Calculated properties

CdInBr2F (space group P2_1/m) by r2SCAN+rVV10 -> number of electrons in occupied 4p states per Br atom 5.5, centre of gravity of the occupied Br 4p states with respect to the top of the valence band -2.52 eV, number of electrons in occupied 2p states per F atom 5.6, centre of gravity of the occupied F 2p states with respect to the top of the valence band -4.50 eV
Pd2ZrTe3 (space group P2_1/m) by r2SCAN+rVV10 -> number of electrons in occupied 5p states per Te atom 4.2, centre of gravity of the occupied Te 5p states with respect to the Fermi energy -2.84 eV
C14H20Br3IN2 (space group C2/c) by r2SCAN+rVV10 -> number of electrons in occupied 5p states per I atom 4.8, centre of gravity of the occupied I 5p states with respect to the top of the valence band -1.37 eV, number of electrons in occupied 4p states per Br atom 5.5, centre of gravity of the occupied Br 4p states with respect to the top of the valence band -0.98 eV
SrAu2Ga2 (space group I4/mmm) by r2SCAN meta-GGA -> number of electrons in occupied 5d states per Au atom 9.6, centre of gravity of the occupied Au 5d states with respect to the Fermi energy -4.91 eV, number of electrons in occupied 4s states per Ga atom 1.4, centre of gravity of the occupied Ga 4s states with respect to the Fermi energy -6.50 eV, number of electrons in occupied 4p states per Ga atom 2.6, centre of gravity of the occupied Ga 4p states with respect to the Fermi energy -2.99 eV
Ba7Nb4MoO20 (space group P3m1) by r2SCAN meta-GGA -> number of electrons in occupied 2p states per O atom 5.0, centre of gravity of the occupied O 2p states with respect to the top of the valence band -2.16 eV
BiMnCr2O8 (space group Cmmm) by r2SCAN+U -> number of electrons in occupied 6s states per Bi atom 1.0, centre of gravity of the occupied Bi 6s states with respect to the Fermi energy -9.88 eV, number of electrons in occupied 6p states per Bi atom 1.0, centre of gravity of the occupied Bi 6p states with respect to the Fermi energy -5.35 eV, number of electrons in occupied 3d states per Mn atom 4.8, centre of gravity of the occupied Mn 3d states with respect to the Fermi energy -4.74 eV
GaVSe3 (space group P21/m) by r2SCAN+rVV10 -> number of electrons in occupied 4s states per Ga atom 1.1, centre of gravity of the occupied Ga 4s states with respect to the top of the valence band -7.46 eV, number of electrons in occupied 4p states per Ga atom 1.7, number of electrons in occupied 3d states per V atom 3.7, centre of gravity of the occupied V 3d states with respect to the top of the valence band -1.54 eV, number of electrons in occupied 4p states per Se atom 4.5
Sc3Ag2Zn3 (space group P-62m) by r2SCAN meta-GGA -> number of electrons in occupied 3d states per Sc atom 2.0, centre of gravity of the occupied Sc 3d states with respect to the Fermi energy -1.66 eV, number of electrons in occupied 4d states per Ag atom 9.7, centre of gravity of the occupied Ag 4d states with respect to the Fermi energy -5.75 eV, number of electrons in occupied 3d states per Zn atom 10, centre of gravity of the occupied Zn 3d states with respect to the Fermi energy -7.27 eV
Ca2(AsO4)Cl (space group Pbcm) by r2SCAN meta-GGA -> number of electrons in occupied 3p states per Cl atom 5.8, centre of gravity of the occupied Cl 3p states with respect to the top of the valence band -1.25 eV
AgScSi2O6 (space group C2/c) by r2SCAN meta-GGA -> number of electrons in occupied 4d states per Ag atom 9.9, centre of gravity of the occupied Ag 4d states with respect to the top of the valence band -1.23 eV, number of electrons in occupied 3d states per Sc atom 1.2, centre of gravity of the occupied Sc 3d states with respect to the top of the valence band -3.89 eV, number of electrons in occupied 3p states per Si atom 0.9, centre of gravity of the occupied Si 3p states with respect to the top of the valence band -5.38 eV
Cs2ZnFe3F12 (space group C2/m) by r2SCAN+U -> number of electrons in occupied 5p states per Cs atom 6.0, centre of gravity of the occupied Cs 5p states with respect to the top of the valence band -8.25 eV, number of electrons in occupied 3d states per Zn atom 10, centre of gravity of the occupied Zn 3d states with respect to the top of the valence band -5.36 eV, number of electrons in occupied 3d states per Fe atom 5.7, centre of gravity of the occupied Fe 3d states with respect to the top of the valence band -6.47 eV
Fe7(P6TeO24)(PO4)6 (space group P1) by r2SCAN+U -> number of electrons in occupied 5p states per Te atom 1.3, centre of gravity of the occupied Te 5p states with respect to the top of the valence band -8.20 eV, number of electrons in occupied 2p states per O atom 4.9, centre of gravity of the occupied O 2p states with respect to the top of the valence band -2.91 eV
CaAgAl4 (space group Cmcm) by r2SCAN meta-GGA -> number of electrons in occupied 4d states per Ag atom 9.7, centre of gravity of the occupied Ag 4d states with respect to the Fermi energy -6.49 eV, number of electrons in occupied 3p states per Al atom 2.4, centre of gravity of the occupied Al 3p states with respect to the Fermi energy -3.33 eV
HfMn3Pt12 (space group P4/mmm) by r2SCAN meta-GGA -> number of electrons in occupied 5d states per Hf atom 2.9, centre of gravity of the occupied Hf 5d states with respect to the Fermi energy -3.91 eV, number of electrons in occupied 3d states per Mn atom 5.5, centre of gravity of the occupied Mn 3d states with respect to the Fermi energy -2.88 eV, number of electrons in occupied 5d states per Pt atom 9.0, centre of gravity of the occupied Pt 5d states with respect to the Fermi energy -3.49 eV
nickel(II) sulfate (space group P2_1/m) by r2SCAN+U+rVV10 -> number of electrons in occupied 3d states per Ni atom 8.2, centre of gravity of the occupied Ni 3d states with respect to the top of the valence band -2.67 eV, number of electrons in occupied 3p states per S atom 1.2, centre of gravity of the occupied S 3p states with respect to the top of the valence band -6.65 eV, number of electrons in occupied 2p states per O atom 4.9, centre of gravity of the occupied O 2p states with respect to the top of the valence band -3.50 eV
K2PbUO6 (space group Fm-3m) by r2SCAN meta-GGA -> number of electrons in occupied 3p states per K atom 6.0, centre of gravity of the occupied K 3p states with respect to the top of the valence band -11.56 eV, number of electrons in occupied 6s states per Pb atom 1.0, centre of gravity of the occupied Pb 6s states with respect to the top of the valence band -6.85 eV, number of electrons in occupied 6p states per Pb atom 0.9, centre of gravity of the occupied Pb 6p states with respect to the top of the valence band -3.41 eV